[r2SCAN+D3(BJ)] Ag3La4Rh in Pmm2, under biaxial strain of -0.75% in the (100) plane: calculated band gap = 0.0 eV
[HSEsol] Cu4AgAl5 in P4/mmm, -1.2% uniaxial strain along [110]: calculated band gap = 0.0 eV
[hybrid DFT (HSE06)] MoOsTa2 in Fm-3m: calculated band gap = 0.0 eV
[PBEsol+DMFT] Al12CoPt3 in P4/mmm, under biaxial strain of -2.25% in the (001) plane: calculated band gap = 0.0 eV
[HSE03] C2W in R-3m: calculated band gap = 0.0 eV
[hybrid DFT (HSE06)] CuMg4Pd3 in Cmcm: calculated band gap = 0.0 eV
[DFT (LDA)] Al2Mg3O6 in R3m: calculated band gap = 3.5 eV
[HSE06+D3(BJ)] S3V in P-1: calculated band gap = 1.5 eV
[AM05] hafnium indium carbide MAX phase: calculated band gap = 0.0 eV; vs measured: band gap 0 eV (211 MAX phase, a metal, no gap)
[evGW@r2SCAN] AgCrLiO4 in I-4, +2.4% uniaxial deformation along [001]: calculated band gap = 5.6 eV
[r2SCAN+D3(BJ)] C2F6Zn in P21/c, at a pressure of 2 GPa: calculated band gap = 5.2 eV
[DD-r2SCANH] SnGeSi2O8 in Pm, on the lattice of TiGeSi2O8: calculated band gap = 6.3 eV